First-principles data

Calculations on Hf(NO3)4 adsorbed on a full inhibitor layer of acetic acid (bound by AcOH + OH* → C2H3O2* + H2O; 3.4 per nm²) on amorphous SiO2 with 4.1 OH per nm² (1.45 nm² cell, gas at 10 Pa) with transition-state theory on optB88-vdW//r²SCAN+rVV10 (remark: not checked against measurements; one patch of a glass that a learned potential made; the slab has a lower form; with estimated vibrations) yield a log10 θ_mol,eq (fractional, non-reactive) at 250 °C of -1.5.